Calculated properties

- SrCoAl2 (P2_1/m): r²SCAN density of states within about 0.4 eV of the Fermi energy 0.677 states/eV per atom, VRH shear modulus G 39.39 GPa, VRH-averaged elastic modulus E 96.87 GPa, isotropic Poisson ratio (VRH) 0.230, longitudinal sound speed in the polycrystalline material 5.292 km/s, aggregate shear-wave velocity V_S 3.135 km/s
- BaNiS3 (P6_3/mmc), at the lattice parameters of BaPdS3: PBEsol+DMFT maximum long-time d-shell magnetic moment in the paramagnetic phase 0.050 μ_B, max. instantaneous d moment 1.109 μ_B
- TiSiGe (Amm2), +0.75% equibiaxial strain in (010): PBEsol atomic volume 14.9 Å3/atom
- Zn7Cu (Fmmm), -4.5% equibiaxial strain in (010): r²SCAN length of lattice vector a 4.976 Å, unit-cell parameter b 7.906 Å, length of lattice vector c 10.64 Å, crystal density 8.273 g/cm³, average nearest-neighbor distance ⟨d_NN⟩ 2.489 Å, minimum distance from Zn to its nearest neighbors 2.488 Å
- CSe2 (carbon diselenide) (Cmce): HSE06+BSE lowest direct exciton binding energy 2.093 eV
- Li2HfF6 (lithium hexafluorohafnate) (P-31m), 9 GPa: HSE06 calculated bandgap 10.04 eV
- tetragonal bismuth titanate: HSE06+D3(BJ) calculated bandgap 3.00 eV [measured: Bi4Ti3O12 (phase not stated): band gap 2.9 eV]
- rhombohedral BiFeO3 (R3c), -2% biaxial strain in the (11-20) plane: HSE06 effective mass of electrons 1.69 m_0